compound & space group & case & method & remark & highest optical phonon frequency at Γ [1/cm] & measured \\
\hline
tetragonal TaZrScO$_6$ & P4$_2$nm, tetragonal & under biaxial strain of +2.4% in the (001) plane, other dimensions fixed & PBEsol & without LO-TO splitting & 768 & - \\
tetragonal GeO$_2$ & I4/m, tetragonal & - & SevenNet-0+D3(BJ) (machine-learned potential) & without LO-TO splitting & 762 & GeO2 (rutile, P42/mnm): highest zone-centre phonon 870 cm⁻¹ (single crystal, B2g, Raman) \\
tetragonal Hg$_3$La$_2$Sr & P4/mmm, tetragonal & - & HSE06 & without LO-TO splitting & 103 & - \\
AgAlS2 & P3m1 & - & r2SCAN & without LO-TO splitting & 445 & - \\